A surface F atom (bonded to Hf; 1.7 Å below the adsorbate-free surface's top heavy atom) beside intact adsorbed PH3 on F-terminated amorphous HfO2 (6.7 F nm⁻²) (adsorbed at a surface density of 0.84 × 10¹⁴ per cm²) was studied in r2SCAN+rVV10 (remark: one small patch, and a learned potential made the glass; the surface is metastable, as it has a lower form; a bond of the surface opens), where its fluorine–hafnium bond length equals 1.96 Å.